Calculated properties

With GGA-PBEsol, we obtain for a neutral Zn-on-Ga antisite in CdZnGa4O8 (space group F-43m) (28-atom cell) an average outward displacement of the defect's nearest neighbors of 0.056 Å and a largest displacement of a host atom of 0.069 Å.